Calculated properties

Compound  Symmetry  Case  Method  Remark  Isotropic ²⁷Al hyperfine coupling a [MHz]  Axial ²⁷Al hyperfine coupling b (A∥ = a + 2b) [MHz]
alpha-Al2O3  R-3c, rhombohedral  La_Al–V_O center, charge +1, spin 1/2, about C1 symmetry, nucleus: Al with 5 O at 1.78 to 2.00 Å, 2.94 Å from the atom with the most spin  r²SCAN on HSE06 geometries  the isotropic part lacks core polarization  85.2  10.5
2H-AlN  -  Hf_Al–Si_Al center, charge +1, spin 1/2, about C1 symmetry, nucleus: Al with 4 N at 1.86 to 1.89 Å, 3.18 Å from the atom with the most spin  PBEsol on HSE06 geometries  sensitive to the k-mesh; the isotropic part lacks core polarization  38.3  2.05